First-principles data

At the harmonic transition-state theory on RPBE//rev-vdW-DF2 level, the reaction SiH2Cl* → SiH2* + Cl* on Ni/Si-terminated NiSi(111) shows a base-10 logarithm of the forward reaction rate constant in s⁻¹ at 200 °C of 6.8, a base-10 logarithm of the forward reaction rate constant in s⁻¹ at 300 °C of 7.8, a base-10 logarithm of the forward reaction rate constant in s⁻¹ at 400 °C of 8.5 and a log10 of the backward rate constant in site⁻¹ s⁻¹ at 300 °C and unit coverages of 4.0.

According to r2SCAN, the C-Cl pair (interstitial C and Cl on Cu's site) in Cu in Fm-3m (108-site supercell, 2.74 Å apart, sharing no host neighbours, C beside 5 Cu) (remark: not checked against measurements) has an E_b (positive if bound) of -0.288 eV.